DFT results

formula	symmetry	case	method	remark	result	observed
rutile SnO2	P42/mnm	-	PBE0@PBE	-	computed E_gap 3.4 eV	band gap 3.6 eV (bulk)
MoZrCN	#164	(0001)-plane biaxial strain: +1.5%	PBEsol	-	D(E) averaged from about 0.2 eV below to about 0.2 eV above E_F 0.601 states/eV per atom; energy relative to the unstrained structure 5.728 meV/atom; half-trace of the in-plane stress tensor (compression negative) 5.339 GPa	-
ordered Zr0.5Hf0.5O2	#115	uniaxial strain ε = +2.4% along [110]	PET-OMat-S (machine-learned potential)	-	energy relative to the unstrained structure 8.024 meV/atom; σ (uniaxial, tension positive) 9.404 GPa	-
ordered Hf0.25Zr0.75S2	#121	-	SevenNet-0 (machine-learned potential)	-	single-crystal elastic constant C44 7.64 GPa; isotropic Poisson ratio (VRH) 0.424; longitudinal sound velocity v_l (polycrystalline) 5.438 km s⁻¹; shear sound speed (polycrystalline) 1.978 km s⁻¹; Debye temperature Θ_D from the average sound velocity 243.5 K	-
Ta2PdS5	-	two-dimensional crystal, using the PdTa2Se5 cell parameters	LDA	-	electron affinity χ 5.6 eV	-
RhRu9	#187	(0001)-plane biaxial strain: -2%	GFN1-xTB (tight binding)	-	volume 14 Å³/atom	-
Al6Ti2Ta	#21	-	PBEsol	-	D(E) averaged from about 0.2 eV below to about 0.2 eV above E_F 1.072 states/eV per atom	-
Al2Ga4P5Sb	#6	using the Ga4Al2As5Sb cell parameters	PBEsol	-	lowest zone-center optical phonon frequency (negative if imaginary) 58.98 1/cm	-
Cu2SnS3	Cc	-2.4% uniaxial strain along [010]	PBEsol	-	distance from tin to the furthest atom in its first coordination sphere 2.514 Å; mean lateral strain ε_lat 0.797 %	-
MnS2	Fd-3m	-	LDA	doubtful: it includes the strain energy of another functional's geometry	formation energy per atom -0.7 eV per atom	MnS2 (hauerite, Pa-3): formation enthalpy -223.8 kJ/mol (298 K)
R-niobia	-	uniaxial strain ε = -1% along [100]	PW91	-	electron effective mass m* 0.71 m_0	unstrained Nb2O5 (phase not stated): electron mass 3 m_e (density-of-states)
InSc2YN4	#10	-	r²SCAN	-	lattice parameter a 5.665 Å; unit cell dimension b 3.297 Å; cell parameter along the c axis 5.725 Å; theoretical density 5.771 g/cm^3; mean nearest-neighbor separation 2.292 Å; angle β between the conventional lattice vectors a and c 109.8 degrees	-
Al2MgCGe	#156	-	PBE	-	volume 16 Å³/atom	-
VLiF3	#148	(0001)-plane biaxial strain: +0.5%	PBEsol	-	volume 10 Å³/atom	-
ordered Sn0.125Si0.375Ge0.5	#121	-	HSE06@PBE	-	computed E_gap 0.9 eV	-
ordered PbSe0.5Te0.5	#12	P2/m ordering, 50% unlike pairs	HSE06	doubtful: it includes the strain energy of another functional's geometry	configurational energy (R-3m ordering taken as zero) -0.014 meV/atom	-
gold(I) fluoride (AuF)	#139	-	r²SCAN+D3(BJ)	-	theoretical density 11.55 g/cm^3; mean nearest-neighbor separation 2.424 Å; lattice parameter a 3.415 Å; first-shell ⟨d⟩ at the Au site 2.424 Å	-
Tl2PdSi2	#164	-	LDA	-	formation energy per atom 0.2 eV per atom	-
Nb2CGa MAX phase	P63/mmc	-	SevenNet-0 (machine-learned potential)	-	volume 15 Å³/atom	-
GeSiO4	P-421m	+1% biaxial strain in the (001) plane	CHGNet 0.3.0 (machine-learned potential)	-	energy relative to the unstrained structure 2.055 meV/atom; half-trace of the in-plane stress tensor (compression negative) 3.825 GPa	-
MgNa2Se2	#72	uniaxial strain ε = -1.2% along [001]	PBEsol	-	static k value 16	-
Al3GaIn2N6	#156	-	PW91	-	hole effective mass m_h* harmonically averaged over directions 0.798 m_0	-
L11 CuNi	-	-	PBEsol	-	volume 11 Å³/atom	-
Ga2CS	#160	-	PET-MAD-S 1.6 (machine-learned potential)	-	single-crystal elastic constant C44 39.41 GPa	-